DFT results

r²SCAN+rVV10 with HSE06 band edges predicts that a Mo interstitial (Mo<sub>i</sub>) in 2H-molybdenum ditelluride (P6<sub>3</sub>/mmc, no. 194) has a zero phonon line (hole capture at charge 0) of 0.71 eV, a relaxation energy (hole capture at charge 0) of 0.01 eV, an emission peak if radiative (hole capture at charge 0) of 0.70 eV and an emission width at 300 K (hole capture at charge 0) of 0.05 eV.